Conduction-band electrons in tungsten nitride WN2 (space group Fd-3m, no. 227) was studied in r²SCAN + SOC (remark: The undoped crystal's own electrons and holes change the coefficient by 10 μV/K or more up to 10¹⁸ per cm³ at 900 K, and the second set's often at heavier doping and lower temperature too. Those values hang on the gap, and on giving electrons and holes the same relaxation time. r2SCAN usually makes a gap too narrow. HSE06 gives these bands a gap of 1.36 eV), where its maximum S²σ/τ at 300 K equals 3.9 ×10¹⁰ W/(m K² s), its maximum S²σ/τ at 600 K equals 10 ×10¹⁰ W/(m K² s) and its maximum S²σ/τ at 900 K equals 19 ×10¹⁰ W/(m K² s). Co(VO)2(PO4)2 (space group P2_1/c, no. 14) was studied in r²SCAN+U, where its rms atomic displacement of cobalt per Cartesian direction at 0 K equals 0.041 angstrom, its rms atomic displacement of vanadium per Cartesian direction at 0 K equals 0.037 angstrom, its rms atomic displacement of phosphorus per Cartesian direction at 0 K equals 0.038 angstrom and its rms atomic displacement of oxygen per Cartesian direction at 0 K equals 0.058 angstrom. Within r²SCAN + SOC, hole-type charge carriers in ZnCN2 (space group R-3m, no. 166) is found to have a Seebeck coefficient at 900 K and a carrier concentration of 1e+18 cm⁻³ of 825 μV K⁻¹, a Seebeck coefficient at 900 K and a carrier concentration of 1e+19 cm⁻³ of 627 μV K⁻¹, a Seebeck coefficient at 900 K and a carrier concentration of 1e+20 cm⁻³ of 428 μV K⁻¹ and a Seebeck coefficient at 900 K and a carrier concentration of 1e+21 cm⁻³ of 230 μV K⁻¹. Within DFT (r2SCAN), GaTi4N3 (space group P63/mmc) is found to have a phonon energy at 50% accumulation of the 77 K electrical resistivity of 26 meV. AgBi4F13 (space group I-4) was studied in DFT (r2SCAN), where its E_form equals -2.5 eV per atom. Within r²SCAN+rVV10, the sodium cadmium antimonide NaCdSb (space group Pnma, no. 62) is found to have a heat capacity per unit mass at constant volume and 298 K of 0.284 J/(g K). C14 TaMn2 was studied in DFT (r2SCAN), where its Ta-projected ⟨ω_ph⟩ equals 123 cm-1 and its Mn-projected ⟨ω_ph⟩ equals 224 cm-1. langasite-type La3Ga5HfO14 (at 300 K) was studied in DFT (r2SCAN), where its phononic part of the thermal conductivity equals 1.4 W/(m·K), its lattice contribution to thermal conductivity in the isotopically pure limit equals 1.4 W/(m·K), its phonon thermal conductivity for a grain size of 100 nm equals 1.3 W/(m·K), its thermal diffusivity due to phonons equals 0.58 mm²/s, its volumetric heat capacity at constant volume equals 2.40 MJ/(m³ K) and its heat-capacity-weighted relative anharmonic linewidth (% of phonon frequency) equals 3.6.